First-principles data

At the HSE06 level, interstitial H in h-BN (space group P63/mmc) (μ_tot(q = 0) = 1 μB, μ_tot(q = -1) = 0 μB) (remark: one charge is never the lowest (negative U)) shows a mass-weighted displacement ΔQ between the charge states (0/-1) of 1.61 amu^½ Å and a largest displacement of an atom between the charge states (0/-1) of 0.22 Å.

At the HSE06 level, As substituting for O in monoclinic ZrO2 (space group P21/c) (3-fold Zr-coordinated O site, mean distance 2.09 Å, total magnetic moment 1 μB for q = +6 and 0 μB for q = +5, metastable configuration for q = +6) (remark: it has rearranged away from the named sites; one charge is never the lowest (negative U); an unsure charge correction) shows a mass-weighted displacement ΔQ between the charge states (+6/+5) of 2.38 amu^½ Å and a largest displacement of an atom between the charge states (+6/+5) of 0.16 Å.

At the HSE06 level, a pair made of interstitial H and an O interstitial in monoclinic Ga2O3 (total magnetic moment 1 μB for q = 0 and 0 μB for q = -1, metastable configuration at q = 0) (remark: one charge is never the lowest (negative U)) shows a mass-weighted displacement ΔQ between the charge states (0/-1) of 4.91 amu^½ Å and a largest displacement of an atom between the charge states (0/-1) of 0.55 Å.

At the HSE06 level, an N vacancy near the interface of pseudomorphic Al0.5Ga0.5N on GaN(0001) (3.6 Å into the GaN from interface 2, the N face, (000-1), of GaN against Al0.5Ga0.5N, at a site bonded to 4 Ga) (remark: one site in one model; this method missed its lab check) shows a mass-weighted displacement ΔQ between the charge states (+3/+1) of 7.7 amu^½ Å.

At the HSE06 level, a pair made of C substituting for O and interstitial H in α-Al2O3 (space group R-3c) (μ_tot(q = 0) = 1 μB, μ_tot(q = -1) = 0 μB) shows a mass-weighted displacement ΔQ between the charge states (0/-1) of 1.58 amu^½ Å and a largest displacement of an atom between the charge states (0/-1) of 0.56 Å.

At the r²SCAN level, F substituting for O in hexagonal La2O3 (space group P-3m1) (O sublattice position coordinated by 6 La atoms, mean separation 2.73 Å, total spin magnetization 0 μB (charge state +1), 1 μB (charge state 0)) shows a mass-weighted displacement ΔQ between the charge states (+1/0) of 2.24 amu^½ Å and a largest displacement of an atom between the charge states (+1/0) of 0.09 Å.

According to HISS, Cr on Al's site in wurtzite AlN (space group P63mc) (net spin 2 μB at charge +1 and 3 μB at charge 0) has a mass-weighted displacement ΔQ between the charge states (+1/0) of 1.09 amu^½ Å and a largest displacement of an atom between the charge states (+1/0) of 0.15 Å.

According to HSE06, interstitial In near the interface of amorphous HfO2 on amorphous InGaZn4O7 (6.0 Å into the amorphous HfO2 from interface 1, bonded to 6 O at charge +3, bonded to 1 Hf + 3 O at charge +1) (remark: one site in one model; one charge is only metastable; this method missed its lab check; includes rebonding) has a mass-weighted displacement ΔQ between the charge states (+3/+1) of 10.9 amu^½ Å.